Calculated properties

Calculations on rs-Al0.75Sc0.25N doped with 8.33 cation% Si and 8.33 anion% C (stress-free, one quasi-random Al32Sc12Si4C4N44 cell) with r²SCAN+rVV10 yield an effective CN of Al of 5.8, a mean bond length at Al sites of 2.055 Å, an effective CN of Sc of 5.8, a mean bond length at Sc sites of 2.167 Å, an effective CN of Si of 4.5 and a mean bond length at Si sites of 1.891 Å.